Calculated properties

With rVV10, we obtain for triclinic C18H10Cl2O2Se2 (P-1) (2 GPa) an atomic volume of 10.3 Å3/atom.

Calculations on orthorhombic Sc8AsPS4 (Amm2) with DFT-PBEsol yield an atomic volume of 18.4 Å3/atom.